Formula  Space group  System  Functional  Remark  Result
O3PV  -  freestanding sheet  HSE  doubtful: a missing or small moment may come from starting with too little spin, or none  electron affinity 4.98 eV
InN3Sc2  Immm, #71  -  LDA  doubtful  hole mass (harmonic mean over directions) 0.567 m_e
SnMgGe2N4  Cm  -  r²SCAN  -  hole mass (harmonic mean over directions) 0.863 m_e
WS2  -  sheet, two layers, turned 180°, S over S  HSE06@PBE  -  electron affinity 3.51 eV